With r2SCAN+rVV10, we obtain for Hf substituting for Ti (12-fold site) in Ti6Ga2P (P-62m) (1 in 18) (remark: doubtful: it includes the strain energy of another functional's geometry) a substitution energy E_sub of 0.45 eV. With PBEsol+D3, we obtain for the (100) In₄GaP₄As surface (I4̄m2) (d_slab = 4.1 Å) (remark: doubtful: it includes the strain energy of another functional's geometry) a surface energy of 0.71 J m-2. With DFT-HSE06, we obtain for a neutral Sb vacancy (site 1 of 2) in Ga7P3As2Sb2 (P1) (28-atom cell, from the pure elements) (remark: doubtful: it includes the strain energy of another functional's geometry) an E_f of 3.19 eV. Calculations on Cs₂IrCl₄IBr (I4mm) with SCAN+rVV10 (remark: doubtful: it includes the strain energy of another functional's geometry) yield an E_f of -1.39 eV/atom. With DFT-HSE06, we obtain for BaSrGeO4 (P21/m) a computed widest band gap in the vicinity of the Fermi level of 5.451 eV and a computed E_LUMO − E_HOMO of 5.451 eV. With DFT-r2SCAN, we obtain for neutral Y on the Au site (site 2 of 2) in YRhAu₂ (I4̄m2) (32-atom simulation cell) a mean outward relaxation of the nearest neighbours around the defect of 0.038 Å and a largest displacement magnitude among host-lattice atoms of 0.180 Å. Calculations on Ag replacing Cd (site 1 of 2) in ordered Mg₀.₅Cd₀.₅Te (P1) (1 out of 8) with DFT-r2SCAN yield a cell length a of 4.593 Å, a b-axis lattice constant of 7.956 Å, a lattice constant c of 7.942 Å, an average nearest-neighbor distance at the 4-coordinate dopant site of 2.788 Å and a change in cell volume per atom of -0.611 %. Calculations on Sr₂AgBi (Fm3̄m) with DFT-PBEsol yield a longitudinal wave velocity of the polycrystalline aggregate of 3.158 km/s, a polycrystalline shear wave velocity of 1.851 km/s and a Debye temperature from elastic wave velocities of 194.5 K. With DFT-r2SCAN, we obtain for a neutral Mo vacancy (next to 7 Nb and 1 Ti) in TiNb5Mo6 (Immm) (24-atom cell, from the pure elements) an E_f of 2.96 eV. With DFT-r2SCAN, we obtain for the (001) Ti₂As surface (I4/mmm) (d_slab = 14.1 Å) a surface energy of 1.68 J m-2. Calculations on Ti₂MnSeS₅ (Cm) with DFT-HSE06 yield a computed energy band gap of 0.16 eV. Calculations on Co substituting for Ni (next to 12 Ni) in CrNi7 (Fm-3m) (1 in 28) with r2SCAN+rVV10 yield a DOS within ~0.4 eV of E_F of 1.167 states/eV per atom, a spin polarization ratio near the Fermi energy of -24.88 %, a M_tot per cell of 29.1 Bohr magnetons and a maximum local spin moment of 2.688 Bohr magnetons. With vdW-DF2, we obtain for Y₅ScAsS₅ (P1) (remark: doubtful: it includes the strain energy of another functional's geometry) a Sc₆AsS₅–Y₆AsS₅ mixing energy (C2/m endmembers as reference) of 8.433 meV atom⁻¹. Calculations on VWTaC₃ (P3m1) with DFT-r2SCAN yield an E_f of -0.36 eV/atom. Calculations on the (0001) surface of YLuO3 (R-3) (14.9 Å film) with DFT-HSE06 yield a ⟨d_NN⟩ of 2.171 Å, a height difference between the highest and lowest nuclei in the film of 13.54 Å and a shortest interatomic distance d_min of 2.055 Å. Calculations on a (100) thin film of BiAlO₃ (ca. 8 Å thick, in the ordered crystal's own setting) with DFT-PBEsol yield an EA of 3.17 eV. With PBEsol+DMFT, we obtain for ordered MgZr₀.₅Ti₀.₅ (P4mm) a computed energy band gap of 0.00 eV. With BEEF-vdW, we obtain for the (100) Li₂BaGeO₄ surface (I4̄2m) (d_slab = 13.4 Å) a valence band maximum below the vacuum level of 6.08 eV. Calculations on MgRh₄In₃ (I4/mmm) with DFT-HSE06 yield a C33 of 261.1 GPa, a C44 of 95.36 GPa and a Voigt-Reuss-Hill Poisson ratio ν_VRH of 0.276. Calculations on the (001) Sc₈Ta surface (I4/mmm) (d_slab = 4.5 Å) with DFT-PBEsol yield a DOS within ~0.2 eV of E_F of 2.029 states/eV per atom. With DFT-PBEsol, we obtain for Rb replacing Ba (4-fold site) in LiBa₂ReN₄ (P2₁/m) (1 out of 8) a M_tot per cell of 1 Bohr magnetons and a maximum local spin moment of 0.125 Bohr magnetons. With DFT-PBEsol, we obtain for the (100) BaCoAuP surface (P4/nmm) (d_slab = 5.7 Å) a ⟨d_NN⟩ of 2.541 Å, a height difference between the highest and lowest nuclei in the film of 4.645 Å and a shortest interatomic distance d_min of 2.108 Å. With r2SCAN+D3(BJ), we obtain for the (101) surface of Mg2Zr2Zn (I4/mmm) (9.3 Å film) a computed energy band gap of 0.00 eV. Calculations on the (111) Ni₆Zn₂C surface (Fm3̄m) (d_slab = 4.2 Å) with PBEsol+DMFT yield a long-time d-shell moment in the paramagnet (maximum over sites) of 0.105 Bohr magnetons and a maximum short-time (τ = 0) d-shell moment of 1.000 Bohr magnetons. Calculations on a freestanding sheet of Bi₂OS₂ with DFT-PBEsol yield an EA of 3.41 eV. With DFT-PBEsol, we obtain for HgBiAs (P3m1) a Debye temperature from elastic wave velocities of 141.4 K. With SevenNet-0 (machine-learned potential), we obtain for a neutral Pd vacancy (next to 4 Hf and 8 Pd) in HfPd5Cu2 (C2/m) (32-atom cell, from the pure elements) an E_f of 1.31 eV. Calculations on the (001) Al₂MoO₆ surface (P4₂/mnm) (d_slab = 17.1 Å) with DFT-PBEsol yield an EA of 4.15 eV. Calculations on orthorhombic yttrium orthoaluminate with evGW0@r2SCAN yield a computed widest band gap in the vicinity of the Fermi level of 8.288 eV and a computed E_LUMO − E_HOMO of 8.288 eV. With DFT-r2SCAN, we obtain for a neutral Te monovacancy (site 5 of 5) in La₄SbTe₇ (P4̄m2) (24-atom simulation cell) a DOS within ~0.4 eV of E_F of 0.296 states/eV per atom. With DFT-PBEsol, we obtain for BaAgSn (P4/nmm) a DOS within ~0.2 eV of E_F of 0.658 states/eV per atom. Calculations on Te replacing Ir in iridium pernitride (P2₁/c) (1 out of 16) with r2SCAN+D3(BJ)-ATM yield a substitution energy E_sub of 3.68 eV.